Simulation summary

With BEEF-vdW, we obtain for Sr2Zn4GeSi3 [P-4m2] a density of states within about 0.4 eV of the Fermi energy of 0.199 states/eV per atom. Calculations on Ba$_5$SrZn$_6$Ga$_2$ [No. 1] (dopants far apart) with r²SCAN+SOC yield a density of states within about 0.4 eV of the Fermi energy of 0.770 states/eV per atom. Calculations on MgTaRu2 [Fm-3m] with LDA yield a density of states within about 0.4 eV of the Fermi energy of 0.695 states/eV per atom. With HSE06, we obtain for a neutral nitrogen vacancy in V$_3$N$_2$ [No. 167] (cell size N$_{atoms}$ = 40) a density of states within about 0.4 eV of the Fermi energy of 0.424 states/eV per atom. With r²SCAN, we obtain for Ge substituting for Ga (5-fold site) in LaIrPtGa2 [Cmme] (1 in 12) a density of states within about 0.4 eV of the Fermi energy of 0.496 states/eV per atom. With r²SCAN, we obtain for manganese on the cobalt site in CoPtNi$_2$Al$_4$ [No. 99] (substituted fraction x = 1/4) (remark: doubtful) a density of states within about 0.4 eV of the Fermi energy of 0.407 states/eV per atom, a spin polarization ratio near the Fermi energy of 9.20 %, a total spin magnetic moment of the cell of 0.750 μB and a maximum local spin moment of 1.102 μB. With rev-vdW-DF2, we obtain for magnesium on the tin site in BaNi$_2$SnSb [No. 129] (doped with 10% magnesium) a density of states within about 0.4 eV of the Fermi energy of 0.766 states/eV per atom. Calculations on Li substituting for Cu in CoCuAl [F-43m] (1 in 16) with PBEsol yield a density of states within about 0.4 eV of the Fermi energy of 1.079 states/eV per atom, a spin polarization ratio near the Fermi energy of -16.34 %, a total spin magnetic moment of the cell of 2.967 μB and a maximum local spin moment of 0.298 μB. Calculations on a neutral cobalt vacancy in Hf$_2$V$_3$Co [No. 166] (cell size N$_{atoms}$ = 24) with r²SCAN (remark: doubtful: the average over energy may be far from the value at the Fermi level itself, and can even change the other way) yield a density of states within about 0.4 eV of the Fermi energy of 1.157 states/eV per atom. Calculations on neutral antisite strontium on the gallium sublattice in SrPt$_3$Ga$_2$ [No. 191] (cell size N$_{atoms}$ = 36) with PBEsol yield a density of states within about 0.4 eV of the Fermi energy of 0.312 states/eV per atom. With r²SCAN, we obtain for bismuth on the palladium site in PdNiGe [No. 129] (substituted fraction x = 1/8) a density of states within about 0.4 eV of the Fermi energy of 0.391 states/eV per atom. With HSE06+D3(BJ), we obtain for Cl substituting for Se (site 5 of 5) in Hf3TiSe5Te3 [P3m1] (5% Cl) a density of states within about 0.4 eV of the Fermi energy of 0.258 states/eV per atom. Calculations on Ba$_2$Al$_4$Si$_3$Ge [No. 21] with r²SCAN+SOC yield a density of states within about 0.4 eV of the Fermi energy of 0.303 states/eV per atom. Calculations on arsenic on the germanium site (site 3 of 4) in GeSiC [No. 1] (substituted fraction x = 1/8) with MS1 yield a density of states within about 0.4 eV of the Fermi energy of 0.161 states/eV per atom. With r²SCAN+rVV10, we obtain for a neutral C interstitial in Fe3Co4 [I4/mmm] (35-atom cell) a density of states within about 0.4 eV of the Fermi energy of 0.445 states/eV per atom, a spin polarization ratio near the Fermi energy of -36.02 %, a total spin magnetic moment of the cell of 78.16 μB and a maximum local spin moment of 3.060 μB. Calculations on platinum on the gold site (5-fold site) in La$_2$PdAu$_3$Ge$_4$ [No. 99] (substituted fraction x = 1/12) with r²SCAN yield a density of states within about 0.4 eV of the Fermi energy of 0.368 states/eV per atom.